Calculated properties

La5GeS4 [I4/m] | r²SCAN+rVV10 | formation energy per atom -2.21 eV/atom
TiSnO₄ [No. 109] | r2SCAN | formation energy per atom -2.55 eV/atom
CdIn4As4S [R3m] | r²SCAN+rVV10 | formation energy per atom -0.43 eV/atom
RuBe₄Cd₃Sn₈P₁₆ [No. 1] | r²SCANh | formation energy per atom -0.19 eV/atom
Sc₅O₂ [No. 12] | LDA | formation energy per atom -1.92 eV/atom
Ba₁₆Hf₃ZrTi₁₂O₄₈ [No. 107] | HSE06 | formation energy per atom -3.27 eV/atom
Hf36CoSi17C18 [P-6m2], no spin | r2SCAN | formation energy per atom -0.82 eV/atom
Sc₂Zr₅O₁₃ [No. 146] | HSE06 | formation energy per atom -3.59 eV/atom